| Formula | Case | Theory | Remark | ¹⁷O C_Q magnitude averaged over all sites [MHz] | Average absolute ¹⁷O NQCC (C_Q) across the 57 sites bonded to 3 metal cations [MHz] | Average absolute ¹⁷O NQCC (C_Q) across the 42 sites bonded to 4 metal cations [MHz] |
|---|---|---|---|---|---|---|
| a-InGaZnO (In:Ga:Zn = 1:2:1) | 99 O atoms, sample 1, generated by quenching, no defect introduced | HSE06 on r2SCAN geometries | such values missed their lab check; a learned potential made the glass | 4.15 | 5.19 | 2.73 |